{"compound": "added Al atom in a-Si₂N₂O", "system": "total charge 0, sample mean over the set of cells", "method": "HSE06 on r2SCAN geometries", "remark": "not checked against measurements; a learned potential made the glass; a saddle is unconfirmed; a lower path may be missing; charge or spin leaves the guest in some cells; the guest binds to a flaw of the glass in some cells", "barrier to migrate 10 Å from its lowest site [eV]": 4.43}
{"compound": "K interstitial in hydrogenated amorphous silicon nitride (a-SiN:H, 20 at.% H)", "system": "total charge +1, sample mean over the set of cells", "method": "r2SCAN+rVV10 on r2SCAN geometries", "remark": "not checked against measurements; the glass is a bond-switching model; the guest binds to a flaw of the glass in some cells", "barrier to migrate 10 Å from its lowest site [eV]": 2.03}
{"compound": "interstitial Li in Si-rich a-SiN:H (13 at.% H)", "system": "total charge +1, sample mean over the set of cells", "method": "DD-PBE0 on r2SCAN geometries", "remark": "not checked against measurements; the glass is a bond-switching model", "barrier to migrate 10 Å from its lowest site [eV]": 1.52}
{"compound": "added Li atom in a-SrTiO₃", "system": "total charge +1, sample mean over the set of cells", "method": "r2SCAN+rVV10 on r2SCAN geometries", "remark": "not checked against measurements; a learned potential made the glass", "barrier to migrate 10 Å from its lowest site [eV]": 1.45}
{"compound": "an extra Bi atom in amorphous Si3N4", "system": "charge +1, mean over cells", "method": "HSE06 on r2SCAN geometries", "remark": "not checked against measurements; a learned potential made the glass; the guest binds to a flaw of the glass in some cells; a lower path may be missing", "barrier to migrate 10 Å from its lowest site [eV]": 5.49}
{"compound": "Tl interstitial in hydrogenated amorphous silicon nitride (a-SiN:H, 20 at.% H)", "system": "total charge +1, sample mean over the set of cells", "method": "r2SCAN+rVV10 on r2SCAN geometries", "remark": "not checked against measurements; the glass is a bond-switching model; the guest binds to a flaw of the glass in some cells", "barrier to migrate 10 Å from its lowest site [eV]": 2.69}
{"compound": "an extra Ru atom in amorphous SiBCN with 8% H", "system": "charge +1, mean over cells", "method": "r²SCAN", "remark": "not checked against measurements; the glass is a bond-switching model; the guest binds to a flaw of the glass in some cells; charge or spin leaves the guest in some cells; an electronic state is unsure", "barrier to migrate 10 Å from its lowest site [eV]": 3.19}
{"compound": "added V atom in a-SiO₂", "system": "total charge +1, sample mean over the set of cells", "method": "PBEsol on r2SCAN geometries", "remark": "the same calculation in r2SCAN missed its lab check; a learned potential made the glass", "barrier to migrate 10 Å from its lowest site [eV]": 0.92}
{"compound": "added Na atom in a-GeO₂", "system": "total charge +1, sample mean over the set of cells", "method": "PBEsol on r2SCAN geometries", "remark": "not checked against measurements; a learned potential made the glass", "barrier to migrate 10 Å from its lowest site [eV]": 0.43}
{"compound": "extra molybdenum atom in H-free silicon oxycarbide glass containing 9% C", "system": "total charge 0, sample mean over the set of cells", "method": "r²SCAN", "remark": "not checked against measurements; the glass is a bond-switching model", "barrier to migrate 10 Å from its lowest site [eV]": 3.09}
{"compound": "Na interstitial in hydrogenated amorphous silicon nitride (a-SiN:H, 20 at.% H)", "system": "total charge +1, sample mean over the set of cells", "method": "r²SCAN", "remark": "not checked against measurements; the glass is a bond-switching model; the guest binds to a flaw of the glass in some cells", "barrier to migrate 10 Å from its lowest site [eV]": 1.28}
{"compound": "an extra Cu atom in amorphous Ta3N5", "system": "charge +2, mean over cells", "method": "r²SCAN", "remark": "not checked against measurements; a learned potential made the glass; charge or spin leaves the guest in some cells", "barrier to migrate 10 Å from its lowest site [eV]": 2.09}
{"compound": "added Ru atom in a-In₂O₃", "system": "total charge +4, sample mean over the set of cells", "method": "r2SCAN+rVV10 on r2SCAN geometries", "remark": "not checked against measurements; a learned potential made the glass; charge or spin leaves the guest in some cells; an electronic state is unsure; a saddle is unconfirmed; a lower path may be missing", "barrier to migrate 10 Å from its lowest site [eV]": 5.07}
{"compound": "added Ag atom in a-SiO₂", "system": "total charge 0, sample mean over the set of cells", "method": "HSE06 on r2SCAN geometries", "remark": "not checked against measurements; a learned potential made the glass", "barrier to migrate 10 Å from its lowest site [eV]": 0.91}
{"compound": "one extra Cu atom in amorphous SiC:H containing 42% H", "system": "total charge +1, sample mean over the set of cells", "method": "r2SCAN+rVV10 on r2SCAN geometries", "remark": "not checked against measurements; the glass is a bond-switching model", "barrier to migrate 10 Å from its lowest site [eV]": 1.61}
{"compound": "In_i in a-SiBCN:H (8% H)", "system": "total charge +1, sample mean over the set of cells", "method": "HSE06 on r2SCAN geometries", "remark": "not checked against measurements; the glass is a bond-switching model; the guest binds to a flaw of the glass in some cells", "barrier to migrate 10 Å from its lowest site [eV]": 1.78}
{"compound": "added Tl atom in a-SiO₂", "system": "total charge +1, sample mean over the set of cells", "method": "r2SCAN+rVV10 on r2SCAN geometries", "remark": "the same calculation in r2SCAN missed its lab check; a learned potential made the glass", "barrier to migrate 10 Å from its lowest site [eV]": 0.96}
{"compound": "borosilicate glass with 4 B per 15 Si and one extra Al atom", "system": "total charge 0, sample mean over the set of cells", "method": "HSE06 on r2SCAN geometries", "remark": "not checked against measurements; the glass is a bond-switching model; charge or spin leaves the guest in some cells; a lower path may be missing", "barrier to migrate 10 Å from its lowest site [eV]": 2.23}
{"compound": "extra Na atom in organosilicate low-k glass (SiCOH) with one methyl group bonded to each Si", "system": "total charge 0, sample mean over the set of cells", "method": "PBEsol on r2SCAN geometries", "remark": "not checked against measurements; the glass is a bond-switching model; charge or spin leaves the guest in some cells", "barrier to migrate 10 Å from its lowest site [eV]": 0.51}
{"compound": "borosilicate glass with 4 B per 15 Si and one extra In atom", "system": "total charge +1, sample mean over the set of cells", "method": "HSE06 on r2SCAN geometries", "remark": "not checked against measurements; the glass is a bond-switching model", "barrier to migrate 10 Å from its lowest site [eV]": 0.81}
{"compound": "interstitial metal atom, Cu, in organosilicate low-k dielectric (SiCOH) with [CH3]/[Si] = 2/3", "system": "total charge 0, sample mean over the set of cells", "method": "DD-PBE0 on r2SCAN geometries", "remark": "not checked against measurements; the glass is a bond-switching model; charge or spin leaves the guest in some cells; a lower path may be missing", "barrier to migrate 10 Å from its lowest site [eV]": 1.22}
{"compound": "added Na atom in a-TeO₂", "system": "total charge +1, sample mean over the set of cells", "method": "r²SCAN", "remark": "not checked against measurements; a learned potential made the glass", "barrier to migrate 10 Å from its lowest site [eV]": 1.22}